Simulation summary

LiCsSO₄ (Pnma) by r2SCAN (remark: has imaginary modes) => most negative phonon frequency -40 cm⁻¹, highest phonon frequency ω_max 1225 cm⁻¹, highest zone-center longitudinal optical phonon frequency 1225 cm⁻¹